Simulation summary

Tl6WO12 [R-3], +6.75% shear strain between [11-20] and [0001] / mTASK / strong optical absorption onset E_onset at 10 μm⁻¹ 2.711 eV / R at 589 nm 20.81 % / n(589 nm) 2.661 / imaginary part of the refractive index at 589 nm 0.197 / n(193 nm) 1.546 / imaginary part of the refractive index at 193 nm 1.271
Pb2ScNbO6 [C2/m] / HSE06 / strong optical absorption onset E_onset at 10 μm⁻¹ 4.404 eV / R at 589 nm 17.21 % / n(589 nm) 2.418 / imaginary part of the refractive index at 589 nm 0.000 / n(193 nm) 2.500 / imaginary part of the refractive index at 193 nm 1.688
InMg2O6Sb [R3], -2% [0001] uniaxial strain / r2SCAN / strong optical absorption onset E_onset at 10 μm⁻¹ 4.197 eV / R at 589 nm 10.28 % / n(589 nm) 1.944 / imaginary part of the refractive index at 589 nm 0.000 / n(193 nm) 2.093 / imaginary part of the refractive index at 193 nm 0.446
F3O3TeTl3 [R3] / revPBE0 / strong optical absorption onset E_onset at 10 μm⁻¹ 4.824 eV / R at 589 nm 9.679 % / n(589 nm) 1.903 / imaginary part of the refractive index at 589 nm 0.000 / n(193 nm) 2.275 / imaginary part of the refractive index at 193 nm 0.485
tetragonal AgGaS2, (100) biaxial strain, ε = +3.6% / HSE06 / strong optical absorption onset E_onset at 10 μm⁻¹ 3.415 eV / R at 589 nm 20.18 % / n(589 nm) 2.631 / imaginary part of the refractive index at 589 nm 0.004 / n(193 nm) 2.520 / imaginary part of the refractive index at 193 nm 1.332 [experiment: unstrained AgGaS2 (chalcopyrite, I-42d): refractive index 2.32]
AgAlO2 [P6_3/mmc], (11-20) biaxial strain, ε = +2.4% / TPSS / strong optical absorption onset E_onset at 10 μm⁻¹ 2.958 eV / R at 589 nm 21.43 % / n(589 nm) 2.724 / imaginary part of the refractive index at 589 nm 0.000 / n(193 nm) 0.959 / imaginary part of the refractive index at 193 nm 0.693
AsIrS [Pmn2_1] / OFR2 / strong optical absorption onset E_onset at 10 μm⁻¹ 1.970 eV / R at 589 nm 44.76 % / n(589 nm) 4.925 / imaginary part of the refractive index at 589 nm 0.747 / n(193 nm) 1.768 / imaginary part of the refractive index at 193 nm 2.184
CdMgSe3Zn [P6_3mc] / HSE06 / strong optical absorption onset E_onset at 10 μm⁻¹ 3.702 eV / R at 589 nm 17.62 % / n(589 nm) 2.447 / imaginary part of the refractive index at 589 nm 0.006 / n(193 nm) 2.331 / imaginary part of the refractive index at 193 nm 1.381
AlB2Ga2N5 [Imm2], +3.6% [010]/[001] shear strain / PBEsol / strong optical absorption onset E_onset at 10 μm⁻¹ 4.419 eV / R at 589 nm 17.15 % / n(589 nm) 2.414 / imaginary part of the refractive index at 589 nm 0.000 / n(193 nm) 3.034 / imaginary part of the refractive index at 193 nm 0.821
Co2CrGaO6 [R3] / HSE06 / strong optical absorption onset E_onset at 10 μm⁻¹ 2.947 eV / R at 589 nm 29.99 % / n(589 nm) 3.421 / imaginary part of the refractive index at 589 nm 0.000 / n(193 nm) 2.076 / imaginary part of the refractive index at 193 nm 1.209
SeTeZr [I2_12_12_1] / GW (G0W0 from HSE06) / strong optical absorption onset E_onset at 10 μm⁻¹ 2.774 eV / R at 589 nm 22.11 % / n(589 nm) 2.775 / imaginary part of the refractive index at 589 nm 0.000 / n(193 nm) 1.461 / imaginary part of the refractive index at 193 nm 1.514
InGa4AlN6 [Pmm2] / PBEsol / strong optical absorption onset E_onset at 10 μm⁻¹ 3.019 eV / R at 589 nm 20.24 % / n(589 nm) 2.593 / imaginary part of the refractive index at 589 nm 0.305 / n(193 nm) 2.640 / imaginary part of the refractive index at 193 nm 1.370
AuBi2CuO2S2 [P-4m2], cell parameters taken from AgCuBi2O2S2 / rev-vdW-DF2 / strong optical absorption onset E_onset at 10 μm⁻¹ 1.311 eV / R at 589 nm 33.68 % / n(589 nm) 3.476 / imaginary part of the refractive index at 589 nm 0.965 / n(193 nm) 1.805 / imaginary part of the refractive index at 193 nm 2.341
2H delafossite CuO2Y / GW (G0W0 from r2SCAN) / strong optical absorption onset E_onset at 10 μm⁻¹ 3.790 eV / R at 589 nm 13.55 % / n(589 nm) 2.165 / imaginary part of the refractive index at 589 nm 0.000 / n(193 nm) 1.869 / imaginary part of the refractive index at 193 nm 0.408
Mg2Ta2O7 [C2/m], -1.5% uniaxial strain along [100], other dimensions held / HSE06 / strong optical absorption onset E_onset at 10 μm⁻¹ 6.103 eV / R at 589 nm 8.972 % / n(589 nm) 1.855 / imaginary part of the refractive index at 589 nm 0.000 / n(193 nm) 2.519 / imaginary part of the refractive index at 193 nm 0.440
KO8P3 [C2/m] / HSE06 / strong optical absorption onset E_onset at 10 μm⁻¹ 8.941 eV / R at 589 nm 4.673 % / n(589 nm) 1.552 / imaginary part of the refractive index at 589 nm 0.000 / n(193 nm) 1.659 / imaginary part of the refractive index at 193 nm 0.000
In2MgO6Sn [P-3m1] / r2SCAN+D3(BJ) / strong optical absorption onset E_onset at 10 μm⁻¹ 2.988 eV / R at 589 nm 14.04 % / n(589 nm) 2.159 / imaginary part of the refractive index at 589 nm 0.259 / n(193 nm) 1.874 / imaginary part of the refractive index at 193 nm 0.574
gamma-Si3N4 [Fd-3m], -1.5% biaxial strain in the (111) plane / HSE06 / strong optical absorption onset E_onset at 10 μm⁻¹ 7.487 eV / R at 589 nm 12.91 % / n(589 nm) 2.122 / imaginary part of the refractive index at 589 nm 0.000 / n(193 nm) 2.450 / imaginary part of the refractive index at 193 nm 0.026 [experiment: unstrained Si3N4 (amorphous): refractive index 2.05 (infrared)]
2H-Te2W [P6_3/mmc], under 2 GPa pressure / r2SCAN+rVV10 / strong optical absorption onset E_onset at 10 μm⁻¹ 1.495 eV / R at 589 nm 42.86 % / n(589 nm) 4.495 / imaginary part of the refractive index at 589 nm 1.129 / n(193 nm) 1.414 / imaginary part of the refractive index at 193 nm 2.308
Xe [Fm-3m] / rVV10 / strong optical absorption onset E_onset at 10 μm⁻¹ 6.567 eV / R at 589 nm 6.841 % / n(589 nm) 1.708 / imaginary part of the refractive index at 589 nm 0.000 / n(193 nm) 2.190 / imaginary part of the refractive index at 193 nm 0.134 [experiment: Xe (solid, Fm-3m): refractive index 1.485 (at 589 nm, 80 K)]
BiMoN3 [Ama2] / r2SCAN / strong optical absorption onset E_onset at 10 μm⁻¹ 1.552 eV / R at 589 nm 39.41 % / imaginary part of the refractive index at 589 nm 0.974 / n(193 nm) 2.071 / imaginary part of the refractive index at 193 nm 2.101
BiInS3Sb2Te3 [Pm] / HSE06+D3(BJ) / strong optical absorption onset E_onset at 10 μm⁻¹ 1.471 eV / R at 589 nm 52.35 % / n(589 nm) 5.359 / imaginary part of the refractive index at 589 nm 2.133 / n(193 nm) 1.115 / imaginary part of the refractive index at 193 nm 1.660
Hf2O8SnZr [P-42m] / HSE06 / strong optical absorption onset E_onset at 10 μm⁻¹ 6.005 eV / R at 589 nm 12.67 % / n(589 nm) 2.106 / imaginary part of the refractive index at 589 nm 0.000 / n(193 nm) 2.773 / imaginary part of the refractive index at 193 nm 0.353
Cd3Se5TeZn3 [P3m1] / SCAN0 / strong optical absorption onset E_onset at 10 μm⁻¹ 3.909 eV / R at 589 nm 18.20 % / n(589 nm) 2.488 / imaginary part of the refractive index at 589 nm 0.001 / n(193 nm) 2.673 / imaginary part of the refractive index at 193 nm 1.762
Bi3GaS3Te3 [Pm], (001) biaxial strain, ε = -1.2% / evGW0@r2SCAN / strong optical absorption onset E_onset at 10 μm⁻¹ 2.070 eV / R at 589 nm 44.18 % / n(589 nm) 4.902 / imaginary part of the refractive index at 589 nm 0.543 / n(193 nm) 0.922 / imaginary part of the refractive index at 193 nm 1.855
Ba2F2Li2STe [P4mm] / TASK / strong optical absorption onset E_onset at 10 μm⁻¹ 5.287 eV / R at 589 nm 9.968 % / n(589 nm) 1.923 / imaginary part of the refractive index at 589 nm 0.000 / n(193 nm) 2.527 / imaginary part of the refractive index at 193 nm 1.387
chalcopyrite-type P2SnZn, biaxially strained by +2% in the (001) plane, cell otherwise fixed / r2SCAN / strong optical absorption onset E_onset at 10 μm⁻¹ 2.060 eV / R at 589 nm 38.77 % / n(589 nm) 4.220 / imaginary part of the refractive index at 589 nm 0.567 / n(193 nm) 1.431 / imaginary part of the refractive index at 193 nm 2.506
chalcopyrite AgInSe2 / HSE06 / strong optical absorption onset E_onset at 10 μm⁻¹ 2.570 eV / R at 589 nm 21.61 % / n(589 nm) 2.701 / imaginary part of the refractive index at 589 nm 0.292 / n(193 nm) 2.268 / imaginary part of the refractive index at 193 nm 1.508 [experiment: refractive index 2.62 (chalcopyrite, at 10600 nm)]
BaLa2Nb2O9 [I4/mmm] / r2SCAN+D3(BJ) / strong optical absorption onset E_onset at 10 μm⁻¹ 3.518 eV / R at 589 nm 16.66 % / n(589 nm) 2.380 / imaginary part of the refractive index at 589 nm 0.001 / n(193 nm) 1.844 / imaginary part of the refractive index at 193 nm 0.949
BiCa2O6Sb [R-3] / PBEsol / strong optical absorption onset E_onset at 10 μm⁻¹ 2.967 eV / R at 589 nm 17.86 % / n(589 nm) 2.464 / imaginary part of the refractive index at 589 nm 0.000 / n(193 nm) 2.024 / imaginary part of the refractive index at 193 nm 1.211
Na2ScBiSe2S2 [P2/m], +1.5% biaxial strain in the (001) plane, other dimensions held / HSE06 / strong optical absorption onset E_onset at 10 μm⁻¹ 3.219 eV / R at 589 nm 23.02 % / n(589 nm) 2.844 / imaginary part of the refractive index at 589 nm 0.000 / n(193 nm) 1.418 / imaginary part of the refractive index at 193 nm 2.079
α-O2Te [P4_12_12], (001) biaxial strain, ε = +2% / r2SCAN / strong optical absorption onset E_onset at 10 μm⁻¹ 3.737 eV / R at 589 nm 16.77 % / n(589 nm) 2.387 / imaginary part of the refractive index at 589 nm 0.000 / n(193 nm) 1.844 / imaginary part of the refractive index at 193 nm 1.425 [experiment: unstrained O2Te (P41212): refractive index 2.26 (at 633 nm)]